formula; symmetry; functional; energy per atom referenced to the Cm-ordered phase with 75% unlike pairs [meV/atom]
monoclinic GeSiO4; No. 9; MACE-MPA-0 (machine-learned potential); -5.007